Within DFT (PBEsol), B3 beryllium selenide (+0.5% biaxial strain in the (001) plane) is found to have a static k value of 7.8.